## intermetallic NbCo₂Zn (space group No. 225)
r2SCAN meta-GGA results
remark: metallic, and in good metals electrons carry most of the heat
bulk modulus divided by modulus of rigidity: 1.80
longitudinal sound velocity: 5.94 km s⁻¹
transverse sound velocity: 3.36 km s⁻¹
Debye velocity: 3.73 km s⁻¹
characteristic Debye temperature Θ: 473 K
minimum lattice contribution to the thermal conductivity: 1.3 W/(m·K)

## U₂Ti₃Si₄ (uranium titanium silicide) (space group No. 14)
r2SCAN meta-GGA results
remark: metallic, and in good metals electrons carry most of the heat
bulk modulus divided by modulus of rigidity: 1.34
longitudinal sound velocity: 5.15 km s⁻¹
transverse sound velocity: 3.15 km s⁻¹
Debye velocity: 3.47 km s⁻¹
characteristic Debye temperature Θ: 397 K
minimum lattice contribution to the thermal conductivity: 0.94 W/(m·K)

## SrN₃F (space group No. 11)
r2SCAN meta-GGA results
bulk modulus divided by modulus of rigidity: 1.77
longitudinal sound velocity: 4.33 km s⁻¹
transverse sound velocity: 2.46 km s⁻¹
Debye velocity: 2.73 km s⁻¹
characteristic Debye temperature Θ: 334 K
minimum lattice contribution to the thermal conductivity: 0.87 W/(m·K)

## Rb₅PtAs₂ (rubidium platinum arsenide) (space group No. 194)
r2SCAN+rVV10 results
remark: metallic, and in good metals electrons carry most of the heat
bulk modulus divided by modulus of rigidity: 3.08
longitudinal sound velocity: 2.45 km s⁻¹
transverse sound velocity: 1.17 km s⁻¹
Debye velocity: 1.31 km s⁻¹
characteristic Debye temperature Θ: 118 K
minimum lattice contribution to the thermal conductivity: 0.24 W/(m·K)